First-principles data

3C-SiC, Ba_Si, q = +2, spin state 2S = 4
functional: HSE06 (partly with r2SCAN force constants) + T-matrix
remark: not checked against measurements; the defect's scattering is probably a little low; a charged defect's resonance can depend on the cell's size; leaves out scattering by the defect's spin or reorientation
first (lowest) phonon-scattering resonance frequency, from phase shifts, whether sharp or broad: 3.0 THz

cubic diamond (C), Na_C, neutral defect with 3 unpaired electrons
functional: r2SCAN + T-matrix
remark: not checked against measurements; leaves out scattering by the defect's spin or reorientation; rough, as a distortion around the defect is nearly unstable
first (lowest) phonon-scattering resonance frequency, from phase shifts, whether sharp or broad: 3.0 THz

wurtzite AlN (space group P6_3mc), Ni_i, q = +2, spin state 2S = 2
functional: PBEsol (partly with r2SCAN force constants) + T-matrix
remark: not checked against measurements; the defect's scattering is probably a little low; a charged defect's resonance can depend on the cell's size; leaves out scattering by the defect's spin or reorientation
first (lowest) phonon-scattering resonance frequency, from phase shifts, whether sharp or broad: 5.0 THz

beta-Si3N4 (space group P63/m), S on N's site, 2c (on the threefold axis) N site, charge -1
functional: r2SCAN + T-matrix
remark: not checked against measurements; the defect's scattering is probably a little low; a charged defect's resonance can depend on the cell's size; this method makes the pure crystal's conductivity far too high
first (lowest) phonon-scattering resonance frequency, from phase shifts, whether sharp or broad: 5.1 THz

cubic BN (space group F-43m), Fe_B, neutral defect with 5 unpaired electrons
functional: r2SCAN + T-matrix
remark: not checked against measurements; leaves out scattering by the defect's spin or reorientation
first (lowest) phonon-scattering resonance frequency, from phase shifts, whether sharp or broad: 7.4 THz

zinc-blende Ge0.5Si0.5, O_Ge, ordered model, charge state 0, off-center O after relaxation, akin to a vacancy–interstitial complex
functional: HSE06 (partly with r2SCAN force constants) + T-matrix
remark: not checked against measurements; from a small supercell, whose images affect the defect strongly; the real, disordered material conducts heat much less well
first (lowest) phonon-scattering resonance frequency, from phase shifts, whether sharp or broad: 2.2 THz

β-Ga2O3 (space group C2/m), C_Ga, C relaxed away from the tetrahedral Ga position, charge state +1
functional: r2SCAN + T-matrix
remark: not checked against measurements; the defect's scattering is probably a little low; a charged defect's resonance can depend on the cell's size
first (lowest) phonon-scattering resonance frequency, from phase shifts, whether sharp or broad: 3.6 THz

rhombohedral ZnInGaO4 (zinc indium gallium oxide) (space group R3m), Ag_Ga, ordered structure, neutral charge state
functional: HSE06 (partly with r2SCAN force constants) + T-matrix
remark: not checked against measurements; the real, disordered material conducts heat much less well
first (lowest) phonon-scattering resonance frequency, from phase shifts, whether sharp or broad: 2.5 THz

sapphire (Al2O3), Rh_Al, neutral charge state
functional: HSE06 (partly with r2SCAN force constants) + T-matrix
remark: not checked against measurements
first (lowest) phonon-scattering resonance frequency, from phase shifts, whether sharp or broad: 8.9 THz